Calculated properties

4H-CSi [P63mc], F_C–F_i pair, 4H polytype, charge +1, spin 1/2, on the quasi-cubic site of C, about C1 symmetry, nucleus: C with 4 Si at 1.88 to 1.89 Å, 6.52 Å from the atom with the most spin by r2SCAN on HSE06 geometries (remark: probably depends on the cell's size) -> net spin on the atom (in its Voronoi cell) 0.010 electrons
c-Si, Pt_Si defect, charge -1, spin 1/2, about C1 symmetry, nucleus: Si with 1 Pt at 2.34 Å and 3 Si at 2.34 to 2.38 Å, 2.34 Å from the atom with the most spin by DD-PBE0 on HSE06 geometries (remark: not the lowest state that a search found; the ground state is unsure) -> net spin on the atom (in its Voronoi cell) 0.160 electrons
m-HfO2, W_i defect, charge +3, spin 1/2, about C1 symmetry, nucleus: O with 1 W at 2.05 Å and 3 Hf at 2.17 to 2.19 Å, 2.05 Å from the atom with the most spin by r2SCAN on HSE06 geometries -> net spin on the atom (in its Voronoi cell) 0.060 electrons